Ag3Bi2SnTe6 [C2/m], 119Sn Mössbauer spectrum / r2SCAN+rVV10 / Sn isomer shift relative to CaSnO$_3$ or SnO$_2$ 2.97 mm/s / electric quadrupole splitting at the tin nucleus -0.07 mm/s / V$_{zz}$ at the Sn nucleus 0.78 ×10²¹ V/m² / (V$_{xx}$ − V$_{yy}$)/V$_{zz}$ at the Sn site 0.51
TaNi$_{14}$Sn [P4/mmm], 119Sn Mössbauer effect / r2SCAN / Sn isomer shift relative to CaSnO$_3$ or SnO$_2$ 1.21 mm/s / electric quadrupole splitting at the tin nucleus -0.09 mm/s / V$_{zz}$ at the Sn nucleus 1.04 ×10²¹ V/m² / (V$_{xx}$ − V$_{yy}$)/V$_{zz}$ at the Sn site 0.00
Zr$_5$Sn$_3$B [P6$_3$/mcm], 119Sn Mössbauer effect / r2SCAN / Sn isomer shift relative to CaSnO$_3$ or SnO$_2$ 1.73 mm/s / electric quadrupole splitting at the tin nucleus 1.23 mm/s / V$_{zz}$ at the Sn nucleus -13.6 ×10²¹ V/m² / (V$_{xx}$ − V$_{yy}$)/V$_{zz}$ at the Sn site 0.76
Na$_2$NpSnS$_4$ [P2/m], 119Sn Mössbauer effect / r2SCAN / Sn isomer shift relative to CaSnO$_3$ or SnO$_2$ 3.90 mm/s / electric quadrupole splitting at the tin nucleus -0.12 mm/s / V$_{zz}$ at the Sn nucleus 1.34 ×10²¹ V/m² / (V$_{xx}$ − V$_{yy}$)/V$_{zz}$ at the Sn site 0.59
Ca2Rh2Sn [C2/c], 119Sn Mössbauer spectrum / r2SCAN / Sn isomer shift relative to CaSnO$_3$ or SnO$_2$ 1.77 mm/s / electric quadrupole splitting at the tin nucleus 1.10 mm/s / V$_{zz}$ at the Sn nucleus -13.2 ×10²¹ V/m² / (V$_{xx}$ − V$_{yy}$)/V$_{zz}$ at the Sn site 0.22
PtSn(NH$_3$)$_4$Cl$_6$ [Cmce], 119Sn Mössbauer effect / r2SCAN+rVV10 / Sn isomer shift relative to CaSnO$_3$ or SnO$_2$ 0.68 mm/s / electric quadrupole splitting at the tin nucleus 0.26 mm/s / V$_{zz}$ at the Sn nucleus -3.14 ×10²¹ V/m² / (V$_{xx}$ − V$_{yy}$)/V$_{zz}$ at the Sn site 0.09
Cu$_2$SnI$_4$ [C2/m], 119Sn Mössbauer effect / r2SCAN+rVV10 / Sn isomer shift relative to CaSnO$_3$ or SnO$_2$ 4.04 mm/s / electric quadrupole splitting at the tin nucleus -0.10 mm/s / V$_{zz}$ at the Sn nucleus 1.22 ×10²¹ V/m² / (V$_{xx}$ − V$_{yy}$)/V$_{zz}$ at the Sn site 0.11
Cs3Na2SnP3 [Cmce], 119Sn Mössbauer spectrum / r2SCAN+rVV10 / Sn isomer shift relative to CaSnO$_3$ or SnO$_2$ 1.60 mm/s / electric quadrupole splitting at the tin nucleus 0.70 mm/s / V$_{zz}$ at the Sn nucleus -7.38 ×10²¹ V/m² / (V$_{xx}$ − V$_{yy}$)/V$_{zz}$ at the Sn site 0.94
Ti$_3$Sn [Pmmn], 119Sn Mössbauer effect / r2SCAN / Sn isomer shift relative to CaSnO$_3$ or SnO$_2$ 1.50 mm/s / electric quadrupole splitting at the tin nucleus -0.29 mm/s / V$_{zz}$ at the Sn nucleus 3.15 ×10²¹ V/m² / (V$_{xx}$ − V$_{yy}$)/V$_{zz}$ at the Sn site 0.88
MnRuRhSn [F-43m], 119Sn Mössbauer spectrum / r2SCAN / Sn isomer shift relative to CaSnO$_3$ or SnO$_2$ 1.25 mm/s / electric quadrupole splitting at the tin nucleus -0.07 mm/s / V$_{zz}$ at the Sn nucleus 0.84 ×10²¹ V/m² / (V$_{xx}$ − V$_{yy}$)/V$_{zz}$ at the Sn site 0.00
BaAg$_2$SnAs [I4mm], 119Sn Mössbauer effect / r2SCAN+rVV10 / Sn isomer shift relative to CaSnO$_3$ or SnO$_2$ 1.90 mm/s / electric quadrupole splitting at the tin nucleus -0.97 mm/s / V$_{zz}$ at the Sn nucleus 11.8 ×10²¹ V/m² / (V$_{xx}$ − V$_{yy}$)/V$_{zz}$ at the Sn site 0.00
Mg$_5$Pd$_6$Sn [Cmmm], 119Sn Mössbauer effect / r2SCAN / Sn isomer shift relative to CaSnO$_3$ or SnO$_2$ 1.41 mm/s / electric quadrupole splitting at the tin nucleus -0.03 mm/s